Simulation summary

1. trigonal Ge2Al2S5 (space group #164): rev-vdW-DF2 ΔHf -0.78 eV per atom
2. orthorhombic In3NbO7 (space group #20): HSE (remark: doubtful: it includes the strain energy of another functional's geometry) ΔHf -1.94 eV per atom
3. trigonal CoCu3Al6 (space group #156): LAK ΔHf -0.24 eV per atom
4. hexagonal Hf3Ru3GeSi2 (space group #189): HSE (remark: doubtful: it includes the strain energy of another functional's geometry) ΔHf -0.98 eV per atom
5. rhombohedral Co4Ag3 (space group #166): GGA-PBEsol ΔHf 0.28 eV per atom
6. Au4Pd4Ge (space group I4/mmm): HSE ΔHf -0.18 eV per atom
7. C12H10P2Te2 (space group P1): LDA (remark: doubtful: it includes the strain energy of another functional's geometry) ΔHf 0.18 eV per atom
8. Zr6N (space group P-31m): GGA-PBEsol ΔHf -0.58 eV per atom
9. Sc4CoAu2Ga (space group R-3m): HSE ΔHf -0.57 eV per atom
10. triclinic C9H7N3 (space group #2): HSE06+D3(BJ) ΔHf 0.11 eV per atom
11. La8Sc2Sb2SeS3 (space group C2/m): SG4 (remark: doubtful: it includes the strain energy of another functional's geometry) ΔHf -1.11 eV per atom
12. tetragonal CaFePtSi2 (space group #119): SevenNet-l3i5 (machine-learned potential) ΔHf -0.71 eV per atom
13. Au5Zn3 (space group P4/mmm): r²SCAN-L (remark: doubtful: it includes the strain energy of another functional's geometry) ΔHf -0.14 eV per atom
14. Sn3Bi (space group I-42d): rVV10 (remark: doubtful: it includes the strain energy of another functional's geometry) ΔHf 0.06 eV per atom
15. hexagonal Hf4SnC3 (space group #194): GGA-PBEsol ΔHf -0.94 eV per atom
16. GaGeP (space group P3m1): GGA-PBEsol ΔHf -0.24 eV per atom